Simulation summary

LiSrSb [Pnma]; r2SCAN+rVV10; shear modulus: 29 GPa; Young's modulus: 70 GPa
NdCrBeB<sub>3</sub> [Cmmm]; r2SCAN; shear modulus: 139 GPa; Young's modulus: 318 GPa
ScZr<sub>3</sub>CN<sub>3</sub> [Pm-3m]; r2SCAN; shear modulus: 183 GPa; Young's modulus: 441 GPa
Sc<sub>2</sub>W<sub>3</sub>O<sub>12</sub> [P2<sub>1</sub>3]; r2SCAN; shear modulus: 25 GPa; Young's modulus: 63 GPa
MgZr<sub>2</sub>SnSe<sub>6</sub> [R3]; r2SCAN+rVV10; shear modulus: 23 GPa; Young's modulus: 61 GPa
ScNb<sub>2</sub>CN<sub>2</sub> [P-3m1]; r2SCAN; shear modulus: 182 GPa; Young's modulus: 447 GPa
ZnBe<sub>7</sub>O<sub>8</sub> [P3m1]; r2SCAN; shear modulus: 130 GPa; Young's modulus: 323 GPa
Mn6Al6Si5 [I4/mmm]; r2SCAN+rVV10; shear modulus: 137 GPa; Young's modulus: 324 GPa